compound  theory  remark  N(E) within ~0.4 eV of E_F [states/eV per atom]
hexagonal Laves phase Al2Hf  AM05  doubtful: the average over energy may be far from the value at the Fermi level itself, and can even change the other way  0.361